Calculated properties

crystal  system  method  remark  result
interstitial H near the interface of Al2O3 on In-terminated InAs(001)  7.1 Å into the InAs from interface 1, the upper cation-terminated (001) face of InAs against Al2O3, bonded to 1 As at charge +1, bonded to 1 In at charge -1  HSE06  one site in one model; one charge is only metastable; its depth differs with its charge; this method missed its lab check  ε(0/-1) − E_VBM, a-Al2O3 2.85 eV; Ec − E(0/-1), amorphous Al2O3 2.59 eV
an O vacancy with added H near the interface of amorphous Al2O3 on amorphous SiO2  1.7 Å into the amorphous SiO2 from interface 1  HISS  one site in one model; the same calculation in HSE06 missed its lab check  ε(+1/-1) − E_VBM, a-Al2O3 5.69 eV
nitrogen on the oxygen site near the Al2O3/Al0.25Ga0.75N(0001) interface  4.7 Å into the amorphous Al2O3 from interface 1, the Ga face, (0001), of Al0.25Ga0.75N against Al2O3, at a site bonded to 3 Al  HSE06  one site in one model; a metastable level; includes a wider rearrangement of the stack; this method missed its lab check  ε(+1/0) − E_VBM, a-Al2O3 1.32 eV; Ec − E(+1/0), amorphous Al2O3 4.11 eV
interstitial H near the interface of Al2O3 on cation-terminated In0.5Ga0.5As(001)  7.3 Å into the In0.5Ga0.5As from interface 1, the upper cation-terminated (001) face of In0.5Ga0.5As against Al2O3, bonded to 1 As at charge +1, bonded to 1 Ga at charge -1  HSE06  one site in one model; one charge is only metastable; this method missed its lab check  ε(+1/-1) − E_VBM, a-Al2O3 3.16 eV; Ec − E(+1/-1), amorphous Al2O3 2.28 eV